Simulation summary

formula & symmetry & functional & elastic constant C44 [GPa] & Poisson's ratio (Hill average) & longitudinal speed of sound in a polycrystal [km/s] & transverse speed of sound in a polycrystal [km/s] & elastic Debye temperature [K] \\
\hline
LaScNi4In2 & #187 & PET-OMat-S (machine-learned potential) & 32.18 & 0.334 & 4.218 & 2.106 & 268.9 \\